1. BiSb3Se4Te2 (Cm), sheet, 2 layers: r2SCAN+D3(BJ) (remark: doubtful) electron affinity 4.6 eV
2. HfSSe (C2/m, monoclinic), 2D sheet, 1-layer: DFT-r2SCAN electron affinity 5.1 eV
3. SrTiO3 (R-3), (10-11) surface, 13.3 Å film: DFT-HSE06 electron affinity 0.9 eV [measured: SrTiO3 (perovskite, Pm-3m): electron affinity 4.1 eV]
4. Li2KAsBr6 (R-3, rhombohedral), (11-20) facet, 6.7-Å-thick slab: HSEsol electron affinity 3.7 eV
5. Hg4CdS2Se3 (I-4m2, tetragonal), (100) facet, 8.5-Å-thick slab: DFT-HSE06 electron affinity 4.5 eV
6. Pt2SnSe6 (P-31m, trigonal), 2D sheet, 2 layers thick: rev-vdW-DF2 electron affinity 4.7 eV
7. BeCs2O2 (C2/m, monoclinic), (010) facet, 11.7-Å-thick slab: DFT (LDA) electron affinity 1.3 eV
8. MgZrO3 (R-3), (10-11) surface, 8.8 Å film: DFT-HSE06 electron affinity 2.0 eV
9. WTi2CaO8 (C2/m, monoclinic), (100) facet, 10.5-Å-thick slab: DFT-HSE06 electron affinity 4.6 eV
10. ZnBi2F12, O substituting for F (site 2 of 6) in a sheet, 8.33% O: DFT-HSE06 electron affinity 7.6 eV
11. KCs2I3 (P-3m1, trigonal), (11-20) facet, 5.2-Å-thick slab: DFT-r2SCAN electron affinity 1.1 eV
12. KZnP (P63/mmc), (11-20) surface, 6.1 Å film: DFT-r2SCAN electron affinity 2.6 eV
13. ZrTi2Sn2S10 (C2/m), sheet, 2 layers: SOGGA electron affinity 5.8 eV
14. CuBa2P2O8, (001)-oriented film, thickness of about 13 Å, with substitution of the outermost O by S: DFT-PBEsol electron affinity 6.3 eV
15. Mo2SSe3 (Pmc2_1, orthorhombic), 2D sheet, 1-layer: DFT-r2SCAN (remark: doubtful) electron affinity 4.1 eV
16. ZnHg3Te4 (R3m, rhombohedral), (11-20) facet, 9.1-Å-thick slab: DFT-HSE06 electron affinity 3.9 eV
17. Ge3Si2C (P3m1), (11-20) surface, 9.3 Å film: BEEF-vdW electron affinity 4.7 eV
18. Cr2Ag2SiS6 (C2/m, monoclinic), (010) facet, 15.4-Å-thick slab: HSE12 (remark: not the ground state) electron affinity 4.1 eV
19. InScY2N4 (Pmm2, orthorhombic), (110) facet, 8.4-Å-thick slab: r2SCAN+D3(BJ) electron affinity 2.9 eV
20. Sn2PtS6, neutral Sn vacancy in a sheet, 27-atom cell: DFT-PBEsol electron affinity 4.7 eV
21. InScYN3 (P4/nmm, tetragonal), (100) facet, 9.9-Å-thick slab: HISS electron affinity 2.5 eV
22. Sn4SSe7 (Cm, monoclinic), 2D sheet, 2 layers thick: r2SCAN+D3(BJ) (remark: doubtful) electron affinity 5.2 eV
23. AlInSb2 (R3m, rhombohedral), (11-20) facet, 6.7-Å-thick slab: DFT-r2SCAN electron affinity 4.6 eV
24. MgAg2TiSe4 (I-4), (100) surface, 8.9 Å film: DFT-PBEsol electron affinity 4.9 eV
25. SiP (silicon phosphide), 2D sheet: DFT-HSE06 electron affinity 4.3 eV
26. SnInTe, 2D sheet: HSE12 electron affinity 4.2 eV
27. Cd2MgO3 (Cc, monoclinic), (010) facet, 10.4-Å-thick slab: DFT (LDA) electron affinity 4.9 eV
28. Al3In2As5 (Cm, monoclinic), (010) facet, 8.3-Å-thick slab: HISS electron affinity 3.8 eV
29. Sb3AsS6, neutral vacancy on the As sublattice in a sheet, 40 atoms/cell: HISS (remark: doubtful) electron affinity 5.5 eV
30. BiCa2F (P2_1/c, monoclinic), (001) facet, 3.4-Å-thick slab: HISS electron affinity 2.5 eV
31. RhTiAs (F-43m, cubic), (110) facet, 10.3-Å-thick slab: DFT-HSE06 electron affinity 3.8 eV
32. Sr3GeO (Pnma), (001) surface, 10.6 Å film: PBEsol+D3 electron affinity 0.3 eV